Task: estimate the vdW-DF-cx result for Ti9In2GaN3 [P-3m1].
Answer: calculated band gap 0.0 eV